Calculated properties

Calculations on a neutral vacant P site in Y<sub>3</sub>PO<sub>3</sub> [P-1] (28-atom cell, from the pure elements) with SevenNet-0+D3(BJ) (machine-learned potential) yield an E<sub>f</sub> of 3.34 eV.
With DFT-PBEsol, we obtain for a (001)-oriented surface of Sn<sub>2</sub>GaNb<sub>5</sub> [C2/c] (11.5 Å film) an E<sub>vac</sub> − E<sub>F</sub> of 4.14 eV.
With r²SCAN+SOC, we obtain for a neutral Hf vacancy in HfZrSnN [P-6m2] (32-atom cell, from the pure elements) (remark: doubtful: it includes the strain energy of another functional's geometry) an E<sub>f</sub> of 1.57 eV.
With vdW-DF-cx, we obtain for a (100) film of CuPd<sub>2</sub>Hf (about 8 Å thick ({110} on the underlying tetragonal axes), with Au for the outermost Cu) an E<sub>vac</sub> − E<sub>F</sub> of 4.56 eV.
Calculations on a (11-20)-oriented surface of Al<sub>3</sub>Ga<sub>2</sub>As<sub>2</sub>Sb<sub>3</sub> [R3m] (4.2 Å film) with HSE12s yield an EA of 3.59 eV.
With PET-OMat-S (machine-learned potential), we obtain for a neutral Ir vacancy in VFeIrRh [I-4m2] (32-atom cell, from the pure elements) an E<sub>f</sub> of 2.61 eV.
With DFT-PBEsol, we obtain for Mn substituting for Zr in Zr3Ti3Sn2Si [P-62m] (1 in 9) a N(E) within ~0.4 eV of E<sub>F</sub> of 0.676 states/eV per atom, an electron spin polarization in an energy window around E<sub>F</sub> of 7.59 %, a total magnetization of the cell of 2.054 μ_B and a highest spin moment of any atom of 3.003 μ_B.
Calculations on MgMn2F6 [R-3] with DFT-HSE06 yield an E<sub>f</sub> of -3.10 eV/atom.
With DFT-r2SCAN, we obtain for neutral Al on the Pt site in Al<sub>4</sub>PtCo<sub>2</sub>Ru [R-3m] (32-atom cell) a mean outward NN displacement Δr around the defect of -0.005 Å and a maximum atomic displacement in the host lattice of 0.030 Å.
With DFT-HSE06, we obtain for Ti<sub>2</sub>Hf<sub>2</sub>Pb<sub>4</sub>SeO<sub>11</sub> [P1] (close pair) a theoretical largest energy gap near the Fermi level of 2.991 eV and a theoretical HOMO-LUMO gap of 2.991 eV.
With DFT-r2SCAN, we obtain for a (110)-oriented surface of Ru<sub>5</sub>Nb<sub>2</sub>Ti<sub>3</sub> [P4/mmm] (6.5 Å film) a surface energy per unit area of 2.50 J/m2.
With rev-vdW-DF2, we obtain for a neutral Ta vacancy (site 1 of 2) in a sheet of Ta2W2MoS10 (30-atom cell) an E<sub>vac</sub> − E<sub>F</sub> of 5.93 eV.
With DFT-HSE06, we obtain for Bi<sub>4</sub>Ca<sub>4</sub>O<sub>8</sub>IBrCl<sub>2</sub> [Cm] an E<sub>f</sub> of -2.00 eV/atom.
Calculations on AuInAs<sub>2</sub> [C2/m] with rMS-RPBEl (remark: doubtful: it includes the strain energy of another functional's geometry) yield an E<sub>f</sub> of -0.15 eV/atom.
With DFT (LDA), we obtain for a (010)-oriented surface of Cd<sub>4</sub>S<sub>3</sub>Se [C2/m] (9.6 Å film) (remark: doubtful: it includes the strain energy of another functional's geometry) a surface energy per unit area of 0.82 J/m2.
With DFT-HSE06, we obtain for a (11-20)-oriented surface of CdMgSSe [P3m1] (4.2 Å film) an EA of 3.24 eV.
Calculations on a (110)-oriented surface of Ga<sub>2</sub>I<sub>3</sub> [P2<sub>1</sub>/c] (10.2 Å film) with DFT-r2SCAN (remark: doubtful: it includes the strain energy of another functional's geometry) yield a surface energy per unit area of 0.23 J/m2.
With DFT-PBEsol, we obtain for a (110)-oriented surface of CoRhRu [I4mm] (9.3 Å film) (remark: doubtful) a theoretical energy gap of 0.00 eV.
With DFT-r2SCAN, we obtain for Pd3PtP2Te6 [P-3m1] an atomic volume of 23.5 Å³/atom.
With DFT-HSE06, we obtain for a neutral N vacancy (next to 3 Al) in YGaAl2N4 [Pm] (32-atom cell) a theoretical largest energy gap near the Fermi level of 1.098 eV, a theoretical HOMO-LUMO gap of 1.016 eV, a total magnetization of the cell of 1 μ_B and a highest spin moment of any atom of 0.069 μ_B.
Calculations on the (10-10) surface of IrNi5 [P-62m] (7.5 Å film) with DFT-PBEsol yield a mean distance to the closest neighbouring atom of 2.404 Å, a film thickness measured between the outermost atomic centers of 6.029 Å and a shortest interatomic distance of 2.389 Å.
Calculations on NbK<sub>2</sub>FrO<sub>4</sub> [I-42m] with DFT-PBEsol yield a Debye temperature Θ<sub>D</sub> from the average sound velocity of 184.5 K.
Calculations on a (010)-oriented surface of In<sub>2</sub>AgBa<sub>2</sub> [C2/m] (10.4 Å film) with DFT-PBEsol yield a surface energy per unit area of 0.64 J/m2.
With PET-OMAD-S (machine-learned potential), we obtain for neutral Rh on the Al site in AlRh<sub>2</sub>Mg<sub>2</sub> [P4/mbm] (40-atom cell, from the pure elements) an E<sub>f</sub> of 2.27 eV.